DFT results

Compound & Method & Zn-As distance to the leaving ligand in the reactant [Å] & Total Wiberg-Mayer bond order to the leaving ligand & Relaxed force constant of the bond that breaks [N/m] & Bader charge on the leaving ligand in the reactant [e] & Electronic dissociation energy to unrelaxed fragments [kJ/mol] \\
\hline
the gas-phase reaction ZnCl2(AsH3) → ZnCl2 + AsH3 & PBE0-D3(BJ) & 2.647 & 0.19 & 29 & 0.16 & 62 \\